DFT results

At the r²SCAN shifted to the HSE06 gap level, Ir3AcBa4O12 (space group C2/m) shows a principal refractive index at 589 nm (9° from a) of 1.28, an index of refraction for b-polarized light (589 nm) of 1.67 and a refractive index at 589 nm approximately along c* of 3.37.
According to r²SCAN+rVV10, Cs3SbS4·H2O (space group P21/c) has a shear modulus μ of 8.3 GPa, a modulus of elasticity in tension of 21.5 GPa, a lateral contraction ratio ν of 0.29, a density of 3.60 g/cc, a bulk modulus −V(∂P/∂V) of 16.7 GPa and a universal elastic anisotropy index of 0.43.
According to r²SCAN, Ru2VNbSb2 (space group Pm) has a calculated smallest direct gap including spin–orbit coupling (SOC) of 0.61 eV.
At the r²SCAN level, Y7AsS5 (space group Cmcm) shows a sulfur 3p band centre (filled states only, Fermi level at zero) of -5.40 eV.
According to HSE, AgYSrTe2S (space group Cmcm) has a calculated minimum vertical gap between the valence and conduction bands of 2.04 eV, a calculated band gap with SOC of 1.39 eV and a calculated smallest direct gap including spin–orbit coupling (SOC) of 1.85 eV.
According to r²SCAN+U, VTiO4 (space group Cm) has a conduction-band density-of-states effective mass of 3.4 m_e, an electron effective density of states (Nc) at 300 K of 1.6e+20 per cm³, a ΔE to next CB (same spin) of 0.49 eV, a ΔE from CBM to opposite-spin CBM of 0.41 eV, a hole eff. mass of 4.0 m_e and a valence band DOS mass of 5.0 m_e.
At the r²SCAN level, Y2ZnGe2 (space group P4/mbm) shows a shortest Ge–Ge distance of 2.50 Å, a distance between the nearest zinc and germanium atoms of 2.79 Å and a distance between the nearest yttrium and germanium atoms of 2.89 Å.
At the HSE level, V4SrK2O12 (space group P4/nbm) shows a calculated bandgap energy of 4.6 eV.
According to HSE, UHg2Se2 (space group C2/m) has a calculated bandgap energy of 0.0 eV.
At the r²SCAN level, Zn2AuPtBa (space group I4mm) shows an interband imaginary permittivity ε″ at 3 eV of 9.4 and an interband imaginary permittivity ε″ at 5 eV of 4.1.
According to r²SCAN, PuPb3Li2S6 (space group C2/m) has an energy above the convex hull of 22 meV atom⁻¹, a cohesive energy E_c of 3.86 eV atom⁻¹, a density of 6.29 g/cc and a ΔH_f (incl. SOC) of -1.090 eV atom⁻¹.
At the r²SCAN level, CrON (space group C2/m) shows a Cr 3d electron count per atom (filled states) of 4.1, a band center ε_3d − E_VBM of occupied Cr states of -3.36 eV, an O 2p electron count per atom (filled states) of 4.9, a band center ε_2p − E_VBM of occupied O states of -5.13 eV, a N 2p electron count per atom (filled states) of 3.5 and a band center ε_2p − E_VBM of occupied N states of -5.32 eV.
At the HSE level, Ba4SrIr3O12 (space group C2/m) shows a calculated minimum vertical gap between the valence and conduction bands of 1.06 eV.
According to r²SCAN, zeta-Ti4N3 has a ħω_p of 3.53 eV, a v_F,rms of 3.27 ×10⁵ m/s, a product of resistivity and mean free path of 13.7 ×10⁻¹⁶ Ω m², a minimum unscreened plasma frequency of 3.29 eV, a largest principal plasma frequency of 3.96 eV and a ρλ product along the best axis of 11.3 ×10⁻¹⁶ Ω m².
According to r²SCAN, Ni4HfSc (space group F-43m) has an interband imaginary permittivity ε″ at 3 eV of 13 and an interband imaginary permittivity ε″ at 5 eV of 7.3.
At the r²SCAN level, Al3PdZr2 (space group R-3m) shows an average Bader volume of Zr of 16.7 Å^3, an average Bader volume of Pd of 26.4 Å^3 and an average Bader volume of Al of 14.8 Å^3.